DFT results

When K4Sn3Se8 in No. 68 is calculated with HSE, the calculated band gap is 2.42 eV.

We ran r2SCAN+rVV10 on Cs6SrBr8 in No. 148 and found that its calculated band gap is 4.70 eV.

We ran HSE on Rb3CeF6 in No. 225 and found that its calculated band gap is 2.76 eV.

When Rb2FeCl2F2 in No. 12 is calculated with HSE, the calculated band gap is 4.19 eV.

When Ce3CmV4O16 in No. 21 is calculated with HSE, the calculated band gap is 1.95 eV.

We ran HSE on CuCr4SnSe8 in F-43m and found that its calculated band gap is 0.00 eV.

When TlAl3(BO3)4 in R32 is calculated with HSE, the calculated band gap is 3.24 eV.

When Ag3Sc3NpS8 in No. 166 is calculated with HSE, the calculated band gap is 2.06 eV.

We ran HSE on Ag2MnAlS4 in No. 82 and found that its calculated band gap is 0.00 eV.

When LiCr2TaO6 in No. 146 is calculated with HSE, the calculated band gap is 4.37 eV.

We ran r2SCAN+rVV10 on YSe2 in No. 71 and found that its calculated band gap is 0.38 eV.

We ran HSE on Pd4Au3Bi in I4/mmm and found that its calculated band gap is 0.00 eV.

When ordered Cs1.5K0.5CuCl3 in No. 164 is calculated with HSE, the calculated band gap is 3.71 eV.

When C18H10S2 in No. 14 is calculated with HSE, the calculated band gap is 2.63 eV.

When Mg3BiSb in No. 11 is calculated with HSE, the calculated band gap is 0.75 eV.

When Y2TeSe2 in No. 71 is calculated with HSE, the calculated band gap is 2.14 eV.

We ran r²SCAN on KTlF4 in No. 144 and found that its calculated band gap is 3.15 eV.

When dolomite CaMg(CO3)2 in No. 148 is calculated with GW (G₀W₀@r2SCAN), the calculated band gap is 9.09 eV.

We ran HSE on LiNpHfS4 in No. 74 and found that its calculated band gap is 0.60 eV.

We ran r²SCAN on RhPt4Cu7 in No. 164 and found that its calculated band gap is 0.00 eV.

We ran r²SCAN on Ti5VC3 in No. 65 and found that its calculated band gap is 0.00 eV.

When BaWN3 in C2 is calculated with HSE, the calculated band gap is 1.61 eV.

We ran HSE on Rb3Zn2F8 in No. 166 and found that its calculated band gap is 0.00 eV.

We ran HSE on Cu6MnO8 in Fm-3m and found that its calculated band gap is 0.00 eV.